* monoclinic AgCuIn₂Te₂Se₂ [C2]: r2SCAN+rVV10 formation energy -0.41 eV per atom